First-principles data

O-vacancy defect in amorphous InGaZnO4, 168-atom model no. 2; HISS (remark: a learned potential made the glass; not checked against measurements); energy of the conduction band minimum relative to the (+2/0) transition level, between each charge state's most favourable site: -0.01 eV